According to PBEsol+D3(BJ), Rb4Si2GeCS2 (Cm, No. 8) (+0.8% uniaxial strain along [100]) (remark: doubtful) has a hole effective mass m_h* harmonically averaged over directions of 1.620 m₀.
At the SCAN level, Al2CS (P3m1) (-2.4% biaxial strain in the (11-20) plane, other dimensions held) shows an electron effective mass m* of 0.37 m₀.
According to optB88-vdW, SnTiSe4 (P2/m, No. 10) has a formation energy from the elements of -0.68 eV/atom.
At the PW91 level, NbV4C5 (I4/mmm, No. 139) shows an electronic DOS in a window of about ±0.2 eV centered on the Fermi energy of 0.566 states/eV per atom.
According to PBE+U, Cu2MnLiF7 (P-1, No. 2) has a net magnetization of 0.00 μ_B/atom.
According to DFT (PBE), ordered WGe0.2Si1.8 (Fmm2, No. 42) (-1.6% uniaxial strain along [010]) (remark: doubtful: the average over energy may be far from the value at the Fermi level itself, and can even change the other way) has an electronic DOS in a window of about ±0.4 eV centered on the Fermi energy of 0.152 states/eV per atom.
At the DFT (r2SCAN) level, NbTa2AsO10 (Pm, No. 6) (at 20 GPa) shows a calculated electronic band gap of 0.88 eV.
At the DFT (PBEsol) level, NaMgHBr2 (P2/m) shows a V/N of 20.8 Å³/atom.